Simulation summary

When Al2NiPdTc2Ti2 (space group P-4m2) ((1,1) superlattice) is calculated with PBEsol (remark: doubtful: the average over energy may be far from the value at the Fermi level itself, and can even change the other way), the electronic density of states near the Fermi level (within about 0.4 eV) is 0.369 states/eV per atom.
When Ta3Rh (space group Pm-3n) is calculated with MACE-MPA-0 (machine-learned potential), the heat of formation is -0.3 eV atom⁻¹.
We ran PBEsol+DMFT on Ni6SbSn (space group P-3m1) ((2,2) superlattice) and found that its long-time d-shell moment in the paramagnet (maximum over sites) is 0.088 μ_B, its largest instantaneous d-shell magnetic moment is 0.982 μ_B and its mass enhancement factor is 1.500.
When PdNiIn2Bi (space group P3m1) is calculated with AM05, the electronic density of states near the Fermi level (within about 0.4 eV) is 0.495 states/eV per atom.